With SevenNet-0 (machine-learned potential), we obtain for CsTlTiCl5Br (Imm2) a lowest optical phonon at the zone centre (negative if imaginary) of 13.84 cm⁻¹.
Calculations on In3Al3Sb2As4 (P3m1) (-3% biaxial strain in the (11-20) plane) with HSE06 hybrid DFT yield a lowest optical phonon at the zone centre (negative if imaginary) of 29.88 cm⁻¹.
Calculations on trigonal Zr3PtSe8 (P-3m1) (at 1.5 GPa) with rVV10 yield a lowest optical phonon at the zone centre (negative if imaginary) of 21.75 cm⁻¹.
With r2SCAN meta-GGA, we obtain for monoclinic Sc4S3O3 (C2) (on the lattice of Ti4S3O3) a lowest optical phonon at the zone centre (negative if imaginary) of -40.95 cm⁻¹.